{"formula": "baddeleyite (zirconium dioxide)", "case": "C_O–C_O pair, charge -2, on the O site with 4 Zr at 2.15 to 2.27 Å and the O site with 3 Zr at 2.05 to 2.16 Å, atom: Zr with 5 O at 2.04 to 2.51 Å and 2 C at 2.13 to 2.19 Å, 2.1 Å from the defect", "xc": "r²SCAN ΔSCF", "remark": "such values missed their lab check, which had only other elements", "initial-state part of the Zr 3d shift (relative to the perfect crystal) [eV]": -1.65}